Simulation summary

| Formula | System | Theory | Remark | Result |
|---|---|---|---|---|
| amorphous SiO2 with 4.1 OH per nm² | (cyclopentadienyl)tris(dimethylamido)hafnium adsorbed on a full inhibitor layer of octylphosphonic acid (bound by OctPO3H2 + OH* → PC8H18O3* + H2O; 4.1 per nm²), 1.45 nm² cell | transition-state theory on ωB97M-V//r2SCAN+rVV10 | not checked against measurements; one patch of a glass that a learned potential made; the slab has a lower form; with estimated vibrations | log10 of the rate constant of molecular desorption in s⁻¹ (150 °C) 11.1; log10 of the rate constant of molecular desorption in s⁻¹ (250 °C) 12.6 |
| amorphous HfO2 surface bearing 6.7 OH groups per nm² | (cyclopentadienyl)tris(dimethylamido)hafnium adsorbed on a full inhibitor layer of trimethoxy(phenyl)silane (bound by SiPh(OMe)3 + H* → SiC8H11O2* + CH4O; 2.5 per nm²), less one molecule per cell,, 1.19 nm² cell | rev-vdW-DF2//r2SCAN+rVV10 | not checked against measurements; one patch of a glass that a learned potential made; the reference layer relaxed to a lower form | molecular adsorption energy (negative if bound) -0.95 eV |
| Ru(cymene)(chd)-dosed a-TiO2, 4.1 OH/nm², i.e. O-H* + Ru(cymene)(chd) → O-Ru(cymene)(chd·H)* | reaction Ru(cymene)(chd·H)* + H2 → Ru(chd·H)(H2)* + cymene (with the co-reactant's H-H bond parted), 1.46 nm² cell | r2SCAN+rVV10 | not checked against measurements; one patch of a glass that a learned potential made | reaction energy (from the separated reactants to the adsorbed products) 0.47 eV; reaction energy (from the separated reactants to the separated products) 1.32 eV; desorption energy of the gaseous product 0.86 eV |
| bare TiN(100) slab | reaction RuCpEt(CO)2 → Ru(C5H5)Et(CO)* + CO* (RuCpEt(CO)2 = dicarbonyl(cyclopentadienyl)(ethyl)ruthenium) at a full inhibitor layer of acetylacetone (enol) (bound by Hacac → C5H7O2* + ½ H2; 3.4 per nm²), less one molecule per cell,, 1.78 nm² cell | rev-vdW-DF2//r2SCAN+rVV10 | not checked against measurements; its electronic state is in doubt | reaction energy (from the separated reactants to the adsorbed products) 0.95 eV |
| bare platinum(111) | MoCl5 adsorbed on a full inhibitor layer of pyridine (bound by pyridine → C5H4N* + ½ H2; 4.2 per nm²), less one molecule per cell,, 1.67 nm² cell | rev-vdW-DF2//r2SCAN+rVV10 | not checked against measurements; the inhibitors move aside, over an unknown barrier | molecular adsorption energy (negative if bound) -1.60 eV |
| bare rhodium(111) | reaction MoO2Cl2 → MoO2Cl* + Cl* at a full inhibitor layer of butanethiol (bound by BuSH → C4H9S* + ½ H2; 7.0 per nm²), less one molecule per cell,, 0.99 nm² cell | r2SCAN+rVV10 | not checked against measurements; r2SCAN+rVV10's magnetism here may be an artefact; the reference layer relaxed to a lower form | transition-state energy (relative to the separated reactants) 0.88 eV; activation barrier (from the adsorbed state) 1.58 eV; reaction energy (from the separated reactants to the adsorbed products) 0.87 eV |
| Si0.5Ge0.5(100)-(2×1), with one H on each dimer atom | reaction Ge-H* + Ru(EtCp)2 → Ge-Ru(EtCp)* + EtCpH (Ru(EtCp)2 = bis(ethylcyclopentadienyl)ruthenium), 1.22 nm² cell, gas at 10 Pa | transition-state theory on HSE06-D3(BJ)//r2SCAN+rVV10 | r2SCAN+rVV10 missed its lab check on sticking probabilities; one random arrangement of the alloy | Arrhenius activation energy of the reaction from the adsorbed state (250 °C) 1.98 eV; log10 of the rate constant of the reaction from the adsorbed state in s⁻¹ (250 °C) -6.4; log10 of the reverse rate constant in s⁻¹ (250 °C) 6.4; log10 of the reaction probability per collision (250 °C) -16.9 |
| uncovered cubic TaN(100) in a distorted form | reaction Hf(NMe2)4 → C8H23HfN4* + H* (by C-H scission, on the surface's metal atoms; Hf(NMe2)4 = tetrakis(dimethylamido)hafnium) at a full inhibitor layer of aniline (bound by aniline → C6H6N* + ½ H2; 3.9 per nm²), 1.54 nm² cell | optB88-vdW//r2SCAN+rVV10 | not checked against measurements; a product has no bond to the surface, and might desorb; its electronic state is in doubt; the ideal slab's distortion is peculiar to this cell | reaction energy (from the separated reactants to the adsorbed products) -0.44 eV |
| bare copper(111) | (cyclopentadienyl)trimethoxohafnium adsorbed on a full inhibitor layer of acetylacetone (enol) (bound by Hacac → C5H7O2* + ½ H2; 2.7 per nm²), 1.48 nm² cell, gas at 10 Pa | transition-state theory on rev-vdW-DF2//r2SCAN+rVV10 | not checked against measurements; the inhibitors move aside, over an unknown barrier; with estimated vibrations | log10 of the equilibrium fractional coverage by the intact molecule, ignoring reactions (250 °C) -10.9 |
| bare molybdenum(110) | reaction C2H5S* → C2H5* + S* at a full inhibitor layer of diethyl disulfide (bound by Et2S2 → 2 C2H5S*; 2.6 per nm²), 1.54 nm² cell | optB88-vdW//r2SCAN+rVV10 | r2SCAN+rVV10 missed its lab check on layers' densities and losses | activation barrier 0.50 eV |
| OH-covered Cu2O(100) (5.6 bridging OH per nm²), a model for native Cu oxide | reaction Ru(EtCp)2 → C14H17Ru* + H* (by C-H scission, and then H2O leaves to the gas; Ru(EtCp)2 = bis(ethylcyclopentadienyl)ruthenium) at a full inhibitor layer of 3-hexyne (bound by hexyne + H* → C6H11*; 2.8 per nm²), 1.43 nm² cell, gas at 10 Pa | transition-state theory on HSE06-D3(BJ)//r2SCAN+rVV10 | not checked against measurements; from a constrained structure, not a true saddle; the highest top is that of the by-product's leaving; with estimated vibrations | Arrhenius activation energy of the reaction from the adsorbed state (250 °C) 2.59 eV; log10 of the rate constant of the reaction from the adsorbed state in s⁻¹ (250 °C) -10.9; log10 of the reaction probability per collision (250 °C) -23.0 |
| amorphous InGaZnO4 surface bearing 6.9 OH groups per nm² | tricarbonyl(trimethylenemethane)ruthenium adsorbed on a full inhibitor layer of aniline (bound by aniline + OH* → C6H6N* + H2O; 4.3 per nm²), 1.16 nm² cell, gas at 10 Pa | transition-state theory on rev-vdW-DF2//r2SCAN+rVV10 | not checked against measurements; one patch of a glass that a learned potential made; the slab has a lower form; with estimated vibrations | log10 of the equilibrium fractional coverage by the intact molecule, ignoring reactions (250 °C) -10.1 |
| bare CoSi2(111), ending in a Si-Co-Si trilayer | reaction [C4H9S]* + HfCl4 → Cl* + [C4H9S]HfCl3 at a full inhibitor layer of butanethiol (bound by BuSH → C4H9S* + H*; 3.6 per nm²), 1.10 nm² cell, gas at 10 Pa | transition-state theory on optB88-vdW//r2SCAN+rVV10 | not checked against measurements; from a constrained structure, not a true saddle; with estimated vibrations | log10 of the net rate per site in s⁻¹, ignoring competing reactions (150 °C) -3.2; log10 of the net rate per site in s⁻¹, ignoring competing reactions (250 °C) -2.5; log10 of the net rate per site in s⁻¹, ignoring competing reactions (350 °C) -2.1 |
| TiN(111), with a full layer of O in the places of the next N, and H on one O in three versus amorphous HfO2 with 6.7 OH per nm² | initial uptake of tetrakis(tert-butoxo)hafnium with no inhibitor, precursor at 10 Pa | transition-state theory on rev-vdW-DF2//r2SCAN+rVV10 (no better than guessing on published processes) | this method missed its lab check on sticking probabilities; first steps on ideal surfaces, not a film's selectivity; one patch of a glass that a learned potential made; this approach missed its lab check on selectivity | log10 of the uptake rate on oxidised TiN over that on HfO2 (150 °C) -0.1; log10 of the uptake rate on oxidised TiN over that on HfO2 (250 °C) -1.8; log10 of the uptake rate on oxidised TiN over that on HfO2 (350 °C) -3.3 |
| dimerized Si(100)-(2×1) slab bearing one NH2 per dimer along one side of the row and one H per dimer along the other | HfCl4 adsorbed on a full inhibitor layer of butanethiol (bound by BuSH + NH2* → C4H9S* + NH3; 3.4 per nm²), 1.18 nm² cell, gas at 10 Pa | transition-state theory on optB88-vdW//r2SCAN+rVV10 | not checked against measurements; with estimated vibrations | log10 of the equilibrium fractional coverage by the intact molecule, ignoring reactions (250 °C) -3.7 |
| amorphous MoO3 with 4.1 OH per nm² (a model of molybdenum's native oxide), carrying the product of O-H* + Ru(dmpd)2 → O-Ru(dmpd)* + Hdmpd | reaction Ru(dmpd)* + H2 → RuH(dmpd)* + H* (with that H on an atom that held the fragment), 1.46 nm² cell | r2SCAN+rVV10 | not checked against measurements; one patch of a glass that a learned potential made; the precursor's own reaction is doubtful | reaction energy (from the separated reactants to the adsorbed products) -0.53 eV |
| bare tungsten(110) | reaction Hf(NMe2)4 → C8H23HfN4* + H* (by C-H scission; Hf(NMe2)4 = tetrakis(dimethylamido)hafnium) at a full inhibitor layer of diethyl disulfide (bound by Et2S2 → 2 C2H5S*; 2.7 per nm²), less one molecule per cell,, 1.48 nm² cell | r2SCAN+rVV10 | not checked against measurements | reaction energy (from the separated reactants to the adsorbed products) -1.53 eV |
| bare amorphous Al2O3 | reaction Ru(PhEt)(Et-chd) → Ru(PhEt)* + Et-chd (Ru(PhEt)(Et-chd) = (1-ethyl-1,4-cyclohexadiene)(ethylbenzene)ruthenium), 1.11 nm² cell | r2SCAN+rVV10 | not checked against measurements; one patch of a glass that a learned potential made | reaction energy (from the separated reactants to the adsorbed products) -0.68 eV; reaction energy (from the separated reactants to the separated products) 0.25 eV |
| native cobalt oxide, modelled as wurtzite CoO(0001) with 5.7 bridging OH/nm² | tricarbonyl(trimethylenemethane)ruthenium adsorbed on a full inhibitor layer of aniline (bound by aniline + OH* → C6H6N* + H2O; 3.6 per nm²), 1.40 nm² cell | r2SCAN+rVV10 | not checked against measurements | molecular adsorption energy (negative if bound) -0.69 eV |
| (100)-oriented Ge substrate (2×1, every dimer atom bonded to one H) relative to an amorphous SiO2 substrate (4.1 OH/nm²) | initial uptake of SiCl4 with no inhibitor, precursor at 10 Pa | transition-state theory on r2SCAN+rVV10 (no better than guessing on published processes) | this method missed its lab check on sticking probabilities; first steps on ideal surfaces, not a film's selectivity; one patch of a glass that a learned potential made; the limits are for a further step that takes 1 s or no time; the reference surface relaxed to a lower form; the slab has a lower form; this approach missed its lab check on selectivity | lower limit of log10 of the uptake rate on H-terminated Ge over that on SiO2 (400 °C) -6.1; lower limit of log10 of the uptake rate on H-terminated Ge over that on SiO2 (500 °C) -5.2; lower limit of log10 of the uptake rate on H-terminated Ge over that on SiO2 (600 °C) -4.5; upper limit of log10 of the uptake rate on H-terminated Ge over that on SiO2 (400 °C) -4.2; upper limit of log10 of the uptake rate on H-terminated Ge over that on SiO2 (500 °C) -3.5; upper limit of log10 of the uptake rate on H-terminated Ge over that on SiO2 (600 °C) -3.0 |
| bare W2N(001) with the tetragonal β-Mo2N structure | MoCl5 adsorbed, 1.46 nm² cell | rev-vdW-DF2//r2SCAN+rVV10 | not checked against measurements; its electronic state is in doubt; the slab has a lower form | molecular adsorption energy (negative if bound) -7.15 eV |
| GaN(0001) with 0.75 ML OH + 0.25 ML H2O on the surface Ga atoms | MoF6 adsorbed, 1.05 nm² cell | transition-state theory on r2SCAN+rVV10 | not checked against measurements; includes a surface proton's move; the polar slab has an unscreened field; the slab has a lower form | Arrhenius activation energy of molecular desorption (250 °C) 1.68 eV; log10 of the prefactor of molecular desorption in s⁻¹ (250 °C) 19.0; log10 of the rate constant of molecular desorption in s⁻¹ (150 °C) -1.0; log10 of the rate constant of molecular desorption in s⁻¹ (250 °C) 2.9; log10 of the rate constant of molecular desorption in s⁻¹ (350 °C) 5.4; log10 of the rate constant of molecular desorption in s⁻¹ (450 °C) 7.3 |
| hydroxylated m-ZrO2(-111) slab carrying 4.5 bridging OH per nm² | reaction [C2H5O]* + MoCl5 → Cl* + [C2H5O]MoCl4 at a full inhibitor layer of ethanol (bound by EtOH + OH* → C2H5O* + H2O; 4.5 per nm²), less one molecule per cell,, 1.33 nm² cell, gas at 10 Pa | transition-state theory on r2SCAN+rVV10 | not checked against measurements; in the adsorbed product the ligand only bridges to the surface; with estimated vibrations | Arrhenius activation energy of desorption of the gaseous product (400 °C) 1.16 eV; log10 of the prefactor of desorption of the gaseous product in s⁻¹ (400 °C) 19.3; log10 of the rate constant of desorption of the gaseous product in s⁻¹ (400 °C) 10.6 |
| β-Si3N4(0001) with 6.0 OH and 6.0 NH per nm², carrying the product of O-H* + Mo(NtBu)2(NMe2)2 → O-Mo(NtBu)2(NMe2)* + HNMe2 | reaction Mo(NtBu)2(NMe2)* + H2 → MoH(NtBu)(NHtBu)(NMe2)*, 1.50 nm² cell, gas at 10 Pa | transition-state theory on rev-vdW-DF2//r2SCAN+rVV10 | not checked against measurements; a lower path may exist; the precursor's own reaction is doubtful; the product can fall back, so it assumes a further step that takes 1 s; the slab has a lower form; with estimated vibrations | log10 of the net rate per site in s⁻¹, ignoring competing reactions (150 °C) -14.8; log10 of the net rate per site in s⁻¹, ignoring competing reactions (250 °C) -13.1; log10 of the net rate per site in s⁻¹, ignoring competing reactions (350 °C) -12.9; log10 of the net rate per site in s⁻¹, ignoring competing reactions (450 °C) -12.8 |
| bare Co(0001) | HfCl4 adsorbed on a full inhibitor layer of trimethoxy(propyl)silane (bound by Si(nPr)(OMe)3 → SiC6H15O3* + ½ H2; 1.4 per nm²), less one molecule per cell,, 1.47 nm² cell | r2SCAN+rVV10 | the inhibitors move aside, over an unknown barrier | shortest distance from the molecule's Cl to the surface's Co 2.40 Å; shortest distance from the molecule's Hf to an inhibitor's O 2.16 Å; shortest distance from the molecule's Hf to the surface's Co 2.55 Å; height of the precursor's Hf above the undisturbed layer's top heavy atom -1.6 Å; net Bader charge of the adsorbed molecule -0.34 e |
| bare ruthenium(0001) | reaction Ru(EtCp)2 → C14H17Ru* + H* (by C-H scission; Ru(EtCp)2 = bis(ethylcyclopentadienyl)ruthenium) at a full inhibitor layer of chlorotrimethylsilane (bound by SiMe3Cl → SiC3H8Cl* + ½ H2; 2.5 per nm²), less one molecule per cell,, 1.57 nm² cell | optB88-vdW//r2SCAN+rVV10 | not checked against measurements; the inhibitors move aside, over an unknown barrier | transition-state energy (relative to the separated reactants) -0.24 eV; activation barrier (from the adsorbed state) 0.41 eV; shift of the transition-state energy by the inhibitor (inhibited less uninhibited surface, each at its best site) 1.43 eV; reaction energy (from the separated reactants to the adsorbed products) -0.84 eV |
| OH-terminated hexagonal La2O3(0001) at a coverage of 10.0 OH nm⁻² | reaction MoF6 → MoF5* + F*, 1.20 nm² cell, gas at 10 Pa | transition-state theory on HSE06-D3(BJ)//r2SCAN+rVV10 | r2SCAN+rVV10 missed its lab check on sticking probabilities; includes a surface proton's move; other bonds change too; the slab has a lower form; the surface has many forms, and lower ones may exist | Arrhenius activation energy of the reaction from the adsorbed state (250 °C) 0.92 eV; log10 of the rate constant of the reaction from the adsorbed state in s⁻¹ (250 °C) 5.7; log10 of the forward rate per site in s⁻¹, ignoring the reverse reaction (250 °C) 4.2 |
| amorphous RuO2 film on Ru(0001) bearing 3.8 OH/nm² (model of the native oxide on Ru) | reaction C2H3O2* + H2O → AcOH + OH* at a full inhibitor layer of acetic acid (bound by AcOH + OH* → C2H3O2* + H2O; 3.8 per nm²), 1.57 nm² cell | rev-vdW-DF2//r2SCAN+rVV10 | r2SCAN+rVV10 missed its lab check on layers' densities and losses; its electronic state is in doubt; one patch of a glass that a learned potential made; other bonds change too | activation barrier (from the adsorbed state) 1.37 eV; transition-state energy (relative to the separated reactants) 0.25 eV; reaction energy (from the separated reactants to the separated products) 0.83 eV |
| clean (001) surface of C54-type TiSi2 | tricarbonyl(trimethylenemethane)ruthenium adsorbed on a full inhibitor layer of bis(dimethylamino)dimethylsilane (bound by SiMe2(NMe2)2 → SiC4H12N* + C2H6N*; 1.3 per nm²), less one molecule per cell,, 1.57 nm² cell | transition-state theory on rev-vdW-DF2//r2SCAN+rVV10 | not checked against measurements; the adsorbed molecule has taken so much charge that it has all but reacted; the slab has a lower form; with estimated vibrations | Arrhenius activation energy of molecular desorption (250 °C) 2.81 eV; log10 of the rate constant of molecular desorption in s⁻¹ (150 °C) -14.2; log10 of the rate constant of molecular desorption in s⁻¹ (250 °C) -7.8; log10 of the rate constant of molecular desorption in s⁻¹ (350 °C) -3.5 |